When 3C-CSi (biaxially strained by -2% in the (111) plane) is calculated with Tersoff (force field), the energy relative to the unstrained cell is 15.96 meV/atom and the mean in-plane stress, positive in tension is -12.79 GPa. When CInScTa (P6_3mc) (biaxially strained by +0.8% in the (0001) plane) is calculated with PET-OMAD-S (machine-learned potential), the energy relative to the unstrained cell is 1.654 meV/atom and the mean in-plane stress, positive in tension is 2.006 GPa.